Calculated properties

DFT-PBEsol run on Zr2VIn (space group P4/mmm, No. 123), in the unit cell of Zr2TaIn finished: nearest-neighbor distance averaged over all atoms = 2.949 Å, average distance from the V site to its 8 nearest neighbors = 2.903 Å
SG4 run on BaPtAlIn (space group Cm, No. 8) finished: volume = 26.0 Å³ per atom